At the PBEsol on r²SCAN+rVV10 geometries level, perovskite SrZrO3:Al,Ta (1 Al_Zr + 1 Ta_Zr per 8 f.u.) (lowest arrangement found, stress-free, space group P-1, pseudocubic axes a ≤ b ≤ c) (remark: not checked against measurements) shows a mean Born effective charge of Ta along a of 7.19 e, a mean Born effective charge of Ta along b of 7.11 e, a mean Born effective charge of Ta along c of 6.15 e, a mean Born effective charge of Al along a of 3.67 e, a mean Born effective charge of Al along b of 3.67 e and a mean Born effective charge of Al along c of 3.93 e.
According to r²SCAN + transition-state theory with a kT/h prefactor, a Si dangling bond (backed by three Si, a centre of the Pb family) near the interface of SiO2/Si0.75Ge0.25(110) strained to Si (0.9 Å into the Si0.75Ge0.25 from interface 1, total charge 0, reaction: Si-H → bare Si + H in a nearby bond) (remark: one path at one site in one model; the same calculation in HSE06 missed its lab check) has a log10 of the zero-point-corrected forward rate per second (at 125 °C) of -18.5, a log10 of the zero-point-corrected forward rate per second (at 400 °C) of -5.4, a log10 of the zero-point-corrected reverse rate per second (at 125 °C) of 3.8 and a log10 of the zero-point-corrected reverse rate per second (at 400 °C) of 7.7.
According to r²SCAN+rVV10, wurtzite AlN with 4.17% Ga and 4.17% Gd on the cation sublattice (stress-free, one quasi-random Al44Ga2Gd2N48 cell, uniform polarization reversal through the layered hexagonal structure) (remark: this method missed its lab check; real films switch at far lower fields) has an intrinsic coercive field from the path's steepest slope (forward) of 32.2 MV/cm and an intrinsic coercive field from the path's steepest slope (backward) of 32.3 MV/cm.
At the DFT (r2SCAN) level, grain boundary diffusion of Mg in bcc Mo along the Σ5(210)[001] symmetric tilt boundary (remark: this method missed its lab check) shows a migration barrier of the Mg interstitial or interstitialcy (along [001]) of 0.78 eV.